Task: estimate the r2SCAN on HSE06 geometries result for a nitrogen interstitial neighboring scandium replacing aluminum in AlN (charge state 0, total spin 1/2, point group approx. Cs).
Answer: net spin on all the Al atoms 0.08 electrons, net spin on all the N atoms 0.93 electrons and net spin on all the Sc atoms -0.01 electrons